First-principles data

formula & space group & case & method & remark & result \\
\hline
ordered ScTa$_{0.5}$Nb$_{0.5}$O$_4$ & Cmmm & 1 + 1 superlattice & GGA-PBE & - & theoretical E$_{gap}$ 2.23 eV \\
In$_2$Al$_4$As$_4$BiP & P3m1 & 1 + 1 superlattice & GGA-PBEsol & - & E$_f$ -0.24 eV/atom \\
cesium rubidium gold telluride (CsRbAu$_2$Te$_2$) & P2/m & 2/2 superlattice & PET-OMat-S (machine-learned potential) & doubtful: it relaxed to a cell whose proportions differ from the given one's by over 8% & E$_f$ -0.72 eV/atom \\
tantalum disulfide (TaS$_2$) & - & two-dimensional structure, two layers, parallel, S over a deeper S & r²SCAN+D3(BJ) & - & work function φ 5.13 eV \\
ZnPdTiHf & P4mm & 3 + 3 superlattice & GGA-PBEsol & - & DOS near E$_F$ (about ±0.4 eV) 0.944 states/eV per atom \\
Pt2GeSi & Pmn21 & - & SCAN & - & DOS near E$_F$ (about ±0.4 eV) 0.250 states/eV per atom \\
GeSc2Se2Te2 & - & sheet, two layers, turned 180°, Se over Se & rev-vdW-DF2 & - & cell length a 3.967 Å; mean nearest-neighbor separation 2.721 Å; thickness between the outermost atoms 24.94 Å; spacing d between monolayer centers in the bilayer 14.12 Å \\
AlGaPAs & P-4m2 & 2 + 2 superlattice & GLLB-SC & - & directionally averaged hole effective mass (harmonic mean) 0.260 m_e \\
ordered AlSb$_{0.5}$As$_{0.5}$ & Pca2$_1$ & 2 + 2 superlattice & GGA-PBE & - & directionally averaged hole effective mass (harmonic mean) 0.232 m_e \\
silver gallium oxide (AgGaO$_2$) & P3m1 & - & MACE-MPA-0 (machine-learned potential) & - & E$_f$ -1.08 eV/atom \\
ordered K$_{0.5}$Li$_{0.5}$TaO$_3$ & R3 & - & GGA-PBE & doubtful: it includes the strain energy of another functional's geometry & E$_f$ -2.61 eV/atom \\
ordered ZnSe$_{0.5}$S$_{0.5}$ & P3m1 & 2 + 2 superlattice & GLLB-SC & - & m$_e$* 0.16 m_e \\
PtAu & Cmme & 2 + 2 superlattice & GGA-PBEsol & doubtful & DOS near E$_F$ (about ±0.4 eV) 0.712 states/eV per atom \\
Ni$_2$PtPdCo$_2$ & P3m1 & 1 + 1 superlattice & GGA-PBEsol & - & E$_f$ 0.05 eV/atom \\
ordered Ta$_{0.5}$Nb$_{0.5}$W$_2$ & Cmmm & 1 + 1 superlattice & vdW-DF-C09 & - & V/N 16.3 Å3/atom \\
NbPbSi$_2$C$_2$Sn$_2$ & Pm & 1 + 1 superlattice & GGA-PBEsol & - & V/N 17.5 Å3/atom \\